Formula  Space group  Case  Functional  Result
Ti$_{2}$GaN  R$\bar{3}$m  P = 5 GPa  PBEsol  calculated bandgap 0.00 eV
TaRhCu4  F-43m  -  BLYP  heat of formation -0.11 eV/atom